| Formula | Space group | System | Functional | Remark | Result |
|---|---|---|---|---|---|
| gas-phase reaction Mo(O)Et4 → Mo(O)HEt3 + C2H4 | - | - | ωB97M(2)//ωB97M-V | not checked against measurements | enthalpy of activation at 298 K (one step) 92.0 kJ mol⁻¹ |
| monoclinic ZrO2 | P21/c | C on O's site, charge -2, on the O site with 4 Zr at 2.15 to 2.27 Å, atom: Zr with 6 O at 2.09 to 2.30 Å and 1 C at 2.12 Å, 2.1 Å from the defect | HSE06 ΔSCF on r2SCAN geometries | such values missed their lab check, which had only other elements | Zr 3d binding energy shift with respect to the pristine bulk -1.60 eV |
| RuH(PF3)4* → Ru(PF3)4* + H* on Ru(0001) | - | - | RPBE//rev-vdW-DF2 | this method puts whole depositions too far uphill; a bond is so stretched that an adsorbate may be little more than its pieces | energy of reaction with all species adsorbed separately -0.35 eV |
| gas-phase reaction W(O)Me4 → W(O)Me3 + Me | - | - | a collision-limit estimate on ωB97M-V//PBE0-D3(BJ) | not checked against measurements | upper limit of log10 k∞ (k∞ in s⁻¹) at 200 °C -1.2; upper limit of log10 k∞ (k∞ in s⁻¹) at 300 °C 2.4; upper limit of log10 k∞ (k∞ in s⁻¹) at 400 °C 4.9 |
| a-InZnO (In:Zn = 1:3) | - | O atom (bonded to 4 Zn; 3.77 Å from the defect) at interstitial H (charge -1; as H on metal; nearest metals Zn at 1.7 Å, Zn at 1.8 Å, In at 2.7 Å, Zn at 2.7 Å and Zn at 2.9 Å) | r²SCAN | not checked against measurements; a learned potential made the glass; usually not the lowest form at this charge; without the cell's charged background, about 0.2 eV higher per unit of positive charge; with the core hole its sign may differ | initial-state O 1s core-level shift (CLS) from the mean O binding energy in the defect-free film -0.64 eV; initial-state O 1s core-level binding energy shift relative to the same atom in the defect-free structure 0.05 eV |
| SiO* on Si-terminated Mo3Si(110) | - | - | r2SCAN+rVV10//rev-vdW-DF2 | the same calculation in rev-vdW-DF2 missed its lab check on binding energies | harmonic Gibbs free energy of adsorption at 10 Pa and 200 °C -1.89 eV; harmonic Gibbs free energy of adsorption at 10 Pa and 300 °C -1.65 eV; harmonic Gibbs free energy of adsorption at 10 Pa and 400 °C -1.41 eV |
| zinc-blende ZnS(110), with one H2S for each top Zn, a third of them split into SH and H | - | reaction S-H* + SiMe3(NMe2) → S-SiMe3* + HNMe2 (first ligand exchange), 1.22 nm² supercell | RPBE//r2SCAN+rVV10 | not checked against measurements; the reference surface relaxed to a lower form | reactant adsorption energy (negative if bound) 0.33 eV; overall reaction energy, from separated reactants to separated products 1.78 eV; reaction energy from separated reactants to separated products, best site found -0.05 eV; energy of reaction from isolated reactants to adsorbed products, before any product desorbs 2.07 eV; E_des (product) -0.28 eV |
| amorphous In-Ga-Zn oxide (In:Ga:Zn = 2:1:2) | - | Ga atom (neighbours O at 1.88, 1.91 and 1.94 Å; nearest metal In at 2.99 Å; 1.81 Å from the defect) with the most spin in its sphere at an O vacancy holding one H (charge 0; as H on metal; the missing O was bonded to 3 In and 1 Ga; nearest metals Ga at 1.8 Å, In at 2.4 Å, In at 2.5 Å, In at 2.6 Å and Ga at 3.4 Å) | r²SCAN | not checked against measurements; a learned potential made the glass; it may ionize in a larger cell; this method's Ga and In couplings were 30 to 70% too small in two measured radicals; the isotropic part lacks core polarization; this form is never the stable one in HSE06 | Fermi contact term of the ⁶⁹Ga nucleus 3567 MHz; ⁶⁹Ga principal hyperfine coupling (smallest in magnitude) 3489 MHz; principal ⁶⁹Ga hyperfine coupling constant of intermediate magnitude 3490 MHz; largest-magnitude principal component of the gallium-69 hyperfine interaction 3723 MHz |
| Ti-substituted Pca2₁ Hf0.5Zr0.5O2, 6.25% of cation sites | - | (111) film, equibiaxial strain +3%, one SQS realization, cell contents Hf15Zr15Ti2O64 | r2SCAN+rVV10 | - | V/N_cation 34.42 Å^3; ⟨δ_polar⟩ of the anions from fluorite sites 0.210 Å; mean in-plane stress (tensile positive) 6.6 GPa |
| vacancy on an O site in a stack of amorphous Al2O3 with TiN(001) electrodes on both sides | - | 3-fold Al-coordinated site in a-Al2O3, 5.4 Å from the electrode's outermost plane at interface 1, 8.6×10¹³ cm⁻² | r²SCAN | one site in one model; includes a wider rearrangement of the stack; a lone defect's would differ; not checked against measurements | defect formation energy at the electrode Fermi level, referenced to O2 molecules 5.28 eV; electrode scavenging energy for this O, substituting an interior N that is pushed to or towards the interface, negative if favorable 5.98 eV; scavenging energy for moving this site's O into an existing N vacancy in the electrode (negative = favourable) 0.68 eV; energy to move O from this site to the nearer interface (negative if favorable) 0.08 eV |
| dissociative attachment process e + SnHBr2 → H + SnBr2⁻ in the gas phase | - | - | CCSD(T)//ωB97X-D3(BJ) | not checked against measurements | 0 K thermochemical threshold energy -0.66 eV |
| Si(111) with one H bonded to every outermost Si atom | - | etch step (*Si)SiCl3 → *SiCl + SiCl2(g) (SiCl2 leaving), 1.15 nm² supercell | r2SCAN+rVV10 | this method missed its lab check on barriers | ΔE‡ 1.92 eV; backward barrier from the adsorbed product state 0.20 eV; overall activation barrier including product desorption (maximum energy increase from any state to a subsequent one) 2.00 eV |